Computed values

1. Mo2SSeTe2, two-dimensional structure: DFT (LDA) (remark: doubtful) ionization potential (IP) 5.31 eV
2. In$_8$Te$_2$Se$_3$S$_3$, point defect $\mathrm{N_{Se}}$ (site 3 of 3) in a sheet, 1 in 6: DFT-PBEsol (remark: doubtful) ionization potential (IP) 5.32 eV
3. Rb2HOCl (P21/m), (100) surface, 12.5 Å film: DFT-PBEsol ionization potential (IP) 4.17 eV
4. ZnSnSSe (P3m1, trigonal), isolated sheet, 3 layers: r2SCAN+rVV10 (remark: doubtful) ionization potential (IP) 4.83 eV
5. Sn$_2$SrAs$_2$(11-20) (R-3m, rhombohedral), 4.2 Å film: DFT-PBEsol ionization potential (IP) 3.71 eV
6. Mg2CuAs2O8 (P-1), (001) surface, 18.6 Å film: DFT-HSE06 ionization potential (IP) 8.80 eV
7. PbCa$_4$Te$_5$(001) (I4/mmm, tetragonal), 15.8 Å film: r2SCAN+rVV10 ionization potential (IP) 4.45 eV
8. AuBa$_2$Sb, (110)-cut slab, about 12 Å thick (on the ordered crystal's own axes), with Bi for the outermost Sb: DFT-HSE06 ionization potential (IP) 3.11 eV
9. CdMg$_4$Te$_5$(11-20) (R3m, rhombohedral), 9.1 Å film: DFT-r2SCAN ionization potential (IP) 5.96 eV
10. HgZn2SSe2 (I-4m2), (100) surface, 4.0 Å film: TASK ionization potential (IP) 5.50 eV
11. Li$_2$CsSb(100) (Pmmn, orthorhombic), 9.5 Å film: DFT-PBEsol ionization potential (IP) 3.39 eV
12. Pb2Sn2S3Se (P4mm), (110) surface, 11.7 Å film: DFT (LDA) ionization potential (IP) 4.65 eV